ordered SnTe0.25S0.75 (Pmn21, orthorhombic) | r2SCAN+rVV10 | atomic volume: 28.0 Å³/atom
Mg2IrPt (P4/mmm, tetragonal) | DFT-r2SCAN | bandwidth of hyperbolic dispersion: 0.00 eV | ⟨ε2^inter⟩ (800–2500 nm): 39
CaLaPd4Ge2 (P-6m2, hexagonal) | DFT-r2SCAN | ε2^inter(3 eV): 7.1 | ε2^inter(5 eV): 6.4
Mn4OF6 (P63mc, hexagonal) | r2SCAN+U | electron density-of-states effective mass: 0.51 mₑ | effective density of states at the conduction band edge at 300 K: 9.2e+18 cm⁻³ | energy offset of the next same-spin conduction band: 1.76 eV | mh*: 8.0 mₑ | hole DOS mass mdh: 9.6 mₑ | effective density of states in the valence band at 300 K: 7.4e+20 cm⁻³
ZrRuSn (P-62m, hexagonal) | DFT-r2SCAN | real dielectric function ε1(633 nm): 21 | imaginary relative permittivity (2nk) at 633 nm: 23
KSrCoCl5 (C2/c, monoclinic) | r2SCAN+U+rVV10 | electron effective mass me* along the b direction: 11 mₑ | electron effective mass at 16° from [101]: 17 mₑ | electron effective mass at 10° from [10−1]: 32 mₑ
sodium dihydrogen phosphide (C2/c, monoclinic) | DFT-r2SCAN | ⟨q_Bader⟩(Na): 0.86 e | ⟨q_Bader⟩(P): 0.26 e | ⟨q_Bader⟩(H): -0.56 e
La3Pt3Ga8 (C2/m, monoclinic) | DFT-r2SCAN | electron occupation of the 4s subshell per gallium atom: 1.1 | centre of gravity of the occupied Ga 4s states with respect to the Fermi energy: -6.57 eV | electron occupation of the 4p subshell per gallium atom: 2.0 | centre of gravity of the occupied Ga 4p states with respect to the Fermi energy: -3.25 eV